Simulation summary

monoclinic HfO2 (space group P21/c), N on O's site next to Ta on Hf's site, on the O site with 3 Hf neighbours at a mean 2.08 Å, net spin 0 μB at charge +2 and 1 μB at charge +1
functional: HISS
remark: one charge is never the lowest (negative U); a lower electronic state was found; the carrier changes its orbital on the way; one vibration describes it poorly; the host also self-traps holes; such barriers missed their lab check, and real ones can be far lower
classical barrier to hole trapping by the defect in charge state +1, from configuration-coordinate curves: 0.25 eV
non-radiative hole-capture barrier by Marcus theory, starting from charge state +1: 0.13 eV

HfO2/SiO2/(001) Si heterostructure, Si dangling bond (backed by two Si and one O) with P in place of the Si (charge 0; 0.4 Å into the Si from the Si/SiO2 interface at the channel's lower face; nearest its centre are P at 0.0 Å, O at 1.6 Å and Si at 2.3 Å) in a stack
functional: PBEsol on HSE06 geometries
remark: atoms' shifts narrowly missed their lab check; one small model of the interface
initial-state Si 2p binding energy shift due to the defect, for a single atom 4.0 Å from the defect centre: 0.05 eV
initial-state O 1s BE shift due to the defect for the atom with the lower of 2 distinct values 4.1 Å from its center: -0.04 eV
initial-state O 1s BE shift due to the defect for the atom with the higher of 2 distinct values 4.1 Å from its center: 0.03 eV
defect-induced initial-state O 1s binding-energy shift averaged over 2 atoms 4.2 Å from the defect center: -0.01 eV
initial-state Si 2p binding energy shift due to the defect, for a single atom 4.3 Å from the defect centre: 0.03 eV
initial-state O 1s binding energy shift due to the defect, for a single atom 4.3 Å from the defect centre: 0.01 eV

the reaction SiH4* → SiH3* + H* on Si-terminated PtSi(011) (axes b < a < c) precovered with 5.7 F per nm², 1.58 nm² cell
functional: rev-vdW-DF2
remark: this method missed its lab check on clean surfaces' barriers; the surface itself rearranges; the layer rearranges into a lower form than its reference; it may split as it lands; the layer has a lower arrangement that the search missed; counts from the reactant's rearranged layer
forward barrier Ea,fwd, referenced to the adsorbed reactant: 0.49 eV

amorphous Ga-Zn oxide (Ga:Zn = 1:2), O atom (bonded to 3 Zn; 3.54 Å from the defect) at an O vacancy holding one H (charge +1; as H on metal; the missing O was bonded to 1 Ga and 2 Zn; nearest metals Ga at 1.8 Å, Zn at 1.9 Å, Zn at 2.4 Å, Zn at 3.3 Å and Zn at 3.4 Å)
functional: HSE06 on r2SCAN geometries
remark: such values missed their lab check; a learned potential made the glass
nuclear quadrupole coupling constant C_Q of ¹⁷O: 4.72 MHz

an intermediate of the gas-phase silylation Pt(acac)2 + SiHCl3 → Pt(SiCl3)(acac) + Hacac, singlet, whose only reacting bonds are the old Pt-O and the new Pt-Si; Hacac: acetylacetone (enol), acac: acetylacetonate
functional: ωB97X-D3(BJ)
molar entropy at 298 K and 1 bar referenced to the isolated reactants: -163.2 J/(mol K)
Pt···H separation in the additional bonding contact between the reactants: 1.54 Å
MBO(Pt–H) for the additional bond between reactants 1 and 2: 0.87
sum of Hirshfeld atomic charges Σq over the fragment from reactant 1: 0.17 e

InGaZnO4 (space group P2/m), Ga on Zn's site next to a vacancy of Zn, with its cations ordered, net spin 1 μB at charge +2 and 0 μB at charge +1
functional: DD-r2SCAN
remark: one charge is never the lowest (negative U); such values missed their lab check
PL band width W(0 K) for electron capture by the +2 state: 0.59 eV

single-layer SnTe with the SnS-type structure, at +2% strain along the zigzag axis with the other axis held, in a form with the cell's two metals shifted opposite ways, on the polar form's lattice
functional: r²SCAN
remark: not checked against measurements
ΔE vs. the polar structure: 46.86 meV per 4-atom cell

alpha-quartz SiO2 (space group P3_221), C_O-Cu_i, ground-state structure at each charge state q
functional: DD-r2SCAN
remark: the spin is unsure; not checked against measurements
relaxation volume for q = +1, EF at the VBM: 18.0 Å^3
V_rel (q = +1, EF = CBM): 38.7 Å^3

amorphous Si28B6P4O75 (BPSG, 3 B : 2 P : 14 Si), reaction Si-O + H2S → Si-SH + H-O of one molecule with one Si-O bond, in the activated complex for reaction at Si in 4-fold O coordination, cleaving a typical 1.62 Å bond to O that links 2 Si at an angle of 143°
functional: r2SCAN+rVV10
remark: the glass is a bond-switching model
partial charge of the attacked silicon from Bader analysis: 3.14 e
QTAIM charge of the leaving O atom: -1.50 e
partial charge (Bader) on the molecule's S: -0.57 e
QTAIM charge of the transferred H atom: 0.63 e

La/H co-substituted polar orthorhombic ZrO2, La at 3.12% of the cation sublattice and H at 1.56% of the anion sublattice, zero external stress, one Zr31LaO63H SQS supercell, one domain, index 1 for the long axis and 3 for the polar axis, pointing along P relative to fluorite
functional: r2SCAN+rVV10
clamped-ion e33: 0.64 C/m2
e33 (internal-strain contribution): -2.30 C/m2
elastic constant C33 without internal-strain relaxation: 413 GPa

a-HfO2 on monolayer MoS2, Mo atom (bonded to 5 S at 2.36 to 2.39 Å; 2.4 Å from the defect's centre; 3.0 Å into the monolayer MoS2 from the other interface) at an S vacancy (charge 0; 1.5 Å into the monolayer MoS2 from the interface) in a stack
functional: PBEsol ΔSCF on HSE06+D3(BJ) geometries
remark: atoms' shifts narrowly missed their lab check; one small model of the interface
ΔEB(Mo 3d) relative to the mean defect-free monolayer MoS2 line: -0.15 eV
initial-state part of the Mo 3d shift (relative to the mean line inside the monolayer MoS2 without the defect): -0.06 eV
final-state (screening) part of the Mo 3d shift (relative to the mean line inside the monolayer MoS2 without the defect): -0.09 eV

amorphous Ga-Zn-O with Ga:Zn = 1:1, O atom (bonded to 2 Ga and 2 Zn; 3.65 Å from the defect) at interstitial H (charge -1; as a hydroxyl; nearest metals Zn at 2.4 Å, Ga at 2.5 Å, Ga at 2.6 Å, Zn at 2.7 Å and Ga at 3.0 Å)
functional: LAK on r2SCAN geometries
remark: such values missed their lab check; a learned potential made the glass; metals trap two of the electrons; includes a lasting rearrangement of the glass
nuclear quadrupole coupling constant C_Q of ¹⁷O: 2.03 MHz

diffusion of P within the plane of the Σ3 (111)/[1-10] symmetric tilt GB of FCC Ir
functional: PBEsol
remark: the same calculation in r2SCAN missed its lab check
Q along [1-10] (formation + migration): 2.33 eV
Q along [11-2] (formation + migration): 2.33 eV
activation energy in the easiest direction minus the bulk value: -0.25 eV
activation enthalpy of s·δ·Dgb relative to volume diffusion, lowest-energy direction: -0.45 eV

amorphous mixed oxide of indium, gallium and zinc in the atomic proportions 10:1:1, O atom (of those within 4 Å) whose 1s level changes most at an O vacancy holding one H (charge +1)
functional: HSE06 on r2SCAN geometries
remark: such values missed their lab check; a learned potential made the glass; some sites aren't minima in HSE06
21-site mean of the magnitude of C_Q = eQV_zz/h for O-17: 3.60 MHz
¹⁷O C_Q magnitude (min of 21 sites): 1.54 MHz
maximum magnitude of the ¹⁷O quadrupolar coupling constant C_Q over 21 sites: 6.19 MHz
site-to-site variation in the absolute ¹⁷O quadrupole coupling constant C_Q (1σ, 21 sites): 1.68 MHz
size of the quadrupole coupling C_Q of ¹⁷O, mean over the 7 sites where it's bonded to 3 In: 5.25 MHz
size of the quadrupole coupling C_Q of ¹⁷O, mean over the 4 sites where it's bonded to 4 In: 2.36 MHz

elementary step H2* → 2H* on Mo(321) in the presence of 3.6 N(CH3)2* per nm², 1.11 nm² of surface per periodic cell
functional: optB88-vdW//rev-vdW-DF2
remark: not checked against measurements; an adsorbed state may be short-lived; it may split as it lands
energy of reaction with all species adsorbed separately: -1.34 eV

bare Ru(0001), surface Ru atom (bonded to 9 Ru, and to O and C of the adsorbate; level with the adsorbate-free surface's top heavy atom; one of 2 alike) beside the adsorbed product of the step W(CO)6 → W(CO)5* + CO*, coverage 0.99 per nm²
functional: PBEsol ΔSCF on r2SCAN+rVV10 geometries
remark: its lab check passed, but had no case like this; the product may have lower forms
BE(Ru 3d5/2) relative to the Fermi edge with single-line experimental calibration: 279.88 eV
Ru 3d5/2 CLS relative to the substrate component: -0.11 eV

protonolysis reaction MoCl2F2(g) + HF(g) → MoClF3(g) + HCl(g)
functional: r2SCAN-D4//ωB97X-D3(BJ)
remark: the same calculation in ωB97M-V missed its lab check on activation energies
ΔH‡ (298 K, triplet path, vs. separated reactants): 30.0 kJ mol⁻¹

bare MgO(100), C atom (in C4F5; bonded to 2 C and F; C-C 1.37 to 1.40 Å, C-F 1.42 Å) of reacted hexafluorobutadiene (split into C4F5 (on Mg and O) and F (on Mg)), coverage 0.71 per nm²
functional: r2SCAN ΔSCF on r2SCAN+rVV10 geometries
remark: its lab check passed, but had no case like this; other products may be lower
BE(C 1s) relative to E_vac of the surface prior to adsorption (single-line experimental calibration): 290.93 eV

tetragonal Ta4N5 (space group I4/m), Fe_Ta defect
functional: PBEsol on r2SCAN geometries
remark: not checked against measurements
solution energy of Fe relative to bulk Fe and bulk Ta: 3.11 eV

gaseous SiF3(iPr-amd), name: (N,N'-diisopropylacetamidinato)trifluorosilane
functional: ωB97X-D3(BJ)
minimum bond angle θ(F–Si–N): 92 deg
largest fluorine–silicon–nitrogen bond angle: 164 deg
∠N–Si–N: 68 deg

a free-standing (001) film of 6 cation layers cut from antipolar orthorhombic (Pbca) Hf0.5Zr0.5O2, indexed on a 10.0 × 5.2 × 5.1 Å cell, Hf and Zr in alternate planes, bare, doped with 2 N for O and 1 O vacancy per 53 Å² cell, dopants in the middle layers
functional: LDA on r2SCAN+rVV10 geometries
remark: not checked against measurements; the doped film is only metastable; includes a lasting rearrangement of the host; includes a rearrangement of a face
N dopant formation energy with NH3 as the source and H2O as the sink: 3.034 eV per N
absolute change on doping in the vacuum-level difference between the two faces: 0.44 eV

free-standing (-111) slab of monoclinic (P21/c) ZrO2 with 6 cation layers, unpassivated, 44 Å² cell containing 1 Mg_Zr and 1 oxygen vacancy, dopants in the first cation layer at the surface
functional: one-shot HSE06 on r2SCAN+rVV10 orbitals and geometries
remark: not checked against measurements; the k-mesh can miss a band edge
IP (surface near the dopants): 7.35 eV
ionisation energy of the far face: 7.59 eV
electron affinity (E_vac − EC), near-dopant face: 2.26 eV
E_vac − E_CBM at the far surface: 2.50 eV
calculated energy band gap (counting any surface states): 5.1 eV

pristine amorphous Al2O3, etch step CHF3(g) → CF2 (near the surface, with no covalent bond to it) + F (on 1 Al) + H (on 1 O) (CHF3 breaking its C-F bond), computational cell spanning 1.11 nm² in the surface plane
functional: transition-state theory on rev-vdW-DF2//r2SCAN+rVV10
remark: not checked against measurements; one patch of a glass that a learned potential made; other bonds change too
log₁₀ of the barrier-crossing rate (s⁻¹ per free site) from the gas phase at 25 °C and 1 Torr: 3.4
log₁₀ of the barrier-crossing rate (s⁻¹ per free site) from the gas phase at 250 °C and 1 Torr: 2.7
log₁₀ of the barrier-crossing rate (s⁻¹ per free site) from the gas phase at 600 °C and 1 Torr: 2.6
log10 of the rate constant in s⁻¹ for reaction from the adsorbed state at 25 °C: 6.5
log10 of the rate constant in s⁻¹ for reaction from the adsorbed state at 250 °C: 9.2
log10 of the rate constant in s⁻¹ for reaction from the adsorbed state at 600 °C: 10.7

monolayer of MoS2, then modified (S replaced by Cl: 2.9 per nm²), recoil ejection of Mo from the surface, kick along the outward normal to the Mo atom, which has 4 Mo-S and 2 Mo-Cl bonds to the surface and lies 1.90 Å below the highest atom, 1.40 nm² cell at 0 K, one trajectory after a recoil of 12.14 eV, the departing fragment being the kicked atoms with any ligands that hung on them, less any that have broken away
functional: r2SCAN molecular dynamics
retarding force on the leaving fragment at 140.9 fs: 1.17 eV/Å
retarding force on the leaving fragment at 174.57 fs: 0.66 eV/Å
retarding force on the leaving fragment at 211.35 fs: 2.45 eV/Å
retarding force on the leaving fragment at 307.38 fs: 2.44 eV/Å
retarding force on the leaving fragment at 369.62 fs: 0.02 eV/Å
retarding force on the leaving fragment at 407.02 fs: -1.77 eV/Å